Calculated properties

Compound & Method & Result \\
\hline
a Σ5(310) grain boundary in Mo with S for its roomy atom & PET-MAD (a learned potential) & segregation energy per defect -2.17 eV; grain boundary energy -0.569 J/m2; excess free volume 0.990 Å \\
Cu Σ11(113) GB + S_Cu at the loose site & r²SCAN (our DFT code, relaxing) & segregation energy per defect -0.228 eV; grain boundary energy 0.0151 J/m2; excess free volume 1.67 Å; specific resistance γ$_R$ 1.135 fΩ m² \\
Σ7(123) grain boundary of Mo with one B atom added in cavity no. 1 & PET-MAD (a learned potential) & segregation energy per defect -2.39 eV; grain boundary energy -0.315 J/m2; excess free volume 0.412 Å \\
2-fold supercell of the (21$\bar{3}$0) ruthenium grain boundary with carbon occupying interstice 1 & PET-MAD (a learned potential) & segregation energy per defect -1.22 eV; grain boundary energy 1.18 J/m2; excess free volume 0.274 Å \\
Cu Σ3(111) grain boundary with a vacancy at the loose site and substitutional O at the tight site (3-fold supercell) & PET-MAD (a learned potential) & segregation energy per defect -0.143 eV; excess free volume 1.44 Å \\
Mo Σ3(112) GB with interstitial C (site 1) and substitutional S (large-volume site) in a 2× supercell & PET-MAD (a learned potential) & segregation energy per defect -0.76 eV; grain boundary energy -0.413 J/m2; excess free volume 0.748 Å \\
a Σ13(510) grain boundary in W, second form, with B in hole 1 and B in hole 2 and B in hole 3 & PET-MAD (a learned potential) & segregation energy per defect -2.98 eV; grain boundary energy -0.155 J/m2; excess free volume 0.481 Å \\
a Σ3(111) grain boundary in Mo with C in hole 1, in a 2-fold cell & PET-MAD (a learned potential) & segregation energy per defect -1.62 eV; grain boundary energy 1.05 J/m2; excess free volume 0.297 Å \\
a Σ7 twist (111) grain boundary in Cu with C in hole 1 and C for its roomy atom & PET-MAD (a learned potential) & segregation energy per defect -0.805 eV; grain boundary energy -0.296 J/m2; excess free volume 0.399 Å \\
Mo Σ9(114) GB with interstitial O at site 3 & PET-MAD (a learned potential) & segregation energy per defect -2.60 eV; excess free volume 0.471 Å \\
a Σ5(210) grain boundary in Rh with S in hole 1 and C in hole 2 & PET-MAD (a learned potential, grain ang: 15, relaxed ang: 10) & segregation energy per defect -0.95 eV; grain boundary energy -0.501 J/m2; excess free volume 1.88 Å \\
a Σ5(210) grain boundary in Rh with F in hole 1 and H in hole 2 & PET-MAD (a learned potential) & segregation energy per defect -0.996 eV; excess free volume 0.947 Å \\
a (20-23) grain boundary in Ru with O in hole 1 and O in hole 2 and S for its tight atom & PET-MAD (a learned potential) & segregation energy per defect -1.54 eV; grain boundary energy -0.946 J/m2; excess free volume 0.975 Å \\
Σ9(114) Mo grain boundary with the atom at the compressed site removed & PET-MAD (a learned potential) & segregation energy per defect -2.63 eV; grain boundary energy 1.86 J/m2; excess free volume 0.226 Å \\
Ru (10$\bar{1}$3) grain boundary with S at interstitial site 1 and C at interstitial site 3 & PET-MAD (a learned potential) & segregation energy per defect -0.615 eV; grain boundary energy -0.262 J/m2; excess free volume 0.830 Å \\
a Σ5(210) grain boundary in Cu with its roomy atom taken out, in a 2-fold cell & LDA (VASP, on a learned potential's structure) & segregation energy per defect 0.182 eV; grain boundary energy 1.99 J/m2 \\
a Σ9(114) grain boundary in W with C in hole 1, in a 2-fold cell & r²SCAN (our DFT code, relaxing) & segregation energy per defect -3.05 eV; grain boundary energy 1.50 J/m2; excess free volume 0.383 Å \\
Ru (10$\bar{1}$5) GB (form 2) + tight-site vacancy (2× cell) & PET-MAD (a learned potential) & segregation energy per defect -0.45 eV; grain boundary energy 2.12 J/m2; excess free volume 0.346 Å \\
(20$\bar{2}$3) grain boundary in ruthenium with oxygen occupying interstitial position 1 & PET-MAD (a learned potential) & segregation energy per defect -2.26 eV; grain boundary energy 0.323 J/m2; excess free volume 0.402 Å \\
a Σ3(111) grain boundary in Co with its tight atom taken out, in a 6-fold cell & r2SCAN & segregation energy per defect 0.00719 eV; grain boundary energy 1.03 J/m2; excess free volume 0.271 Å; specific resistance γ$_R$ 0.3712 fΩ m² \\
Σ5(310) GB in Cu with interstitial P at site 1 & r²SCAN (VASP, on a learned potential's structure, mesh ang: 32) & segregation energy per defect -0.448 eV \\
a (11-21) grain boundary in Ru with S in hole 3 & PET-MAD (a learned potential) & segregation energy per defect -0.0385 eV; grain boundary energy 0.651 J/m2; excess free volume 0.705 Å \\
a Σ3(112) grain boundary in Mo with S in hole 1 and O in hole 2 and O in hole 3, in a 3-fold cell & PET-MAD (a learned potential) & segregation energy per defect -1.17 eV; excess free volume 0.738 Å \\
Σ3(111) twin boundary in Rh with H occupying interstitial position 1 & LDA (Quantum ESPRESSO, on a learned potential's structure, grain ang: 16, mesh ang: 48) & segregation energy per defect -0.0257 eV; grain boundary energy 0.0409 J/m2 \\